Task: estimate the r2SCAN result for rhombohedral Ga$_2$CaN$_2$ (R$\bar{3}$m, no. 166).
Answer: mean linear thermal expansion coefficient at 300 K within the full quasi-harmonic approximation (r2SCAN) 8.5 ppm/°C, proportion of the positive part of the thermal expansion coefficient α at 300 K cancelled by phonons with Grüneisen parameter γ < 0, from the r2SCAN functional 0.00 % and r2SCAN-calculated κ$_{ph}$/CLTE at T = 300 K 2.72 MW/m

Q: What does r2SCAN give for monoclinic MoLu$_2$O$_6$ (P2/c, no. 13)?
A: The mean linear thermal expansion coefficient at 300 K within the full quasi-harmonic approximation (r2SCAN) is 8.0 ppm/°C and the proportion of the positive part of the thermal expansion coefficient α at 300 K cancelled by phonons with Grüneisen parameter γ < 0, from the r2SCAN functional is 0.00 %.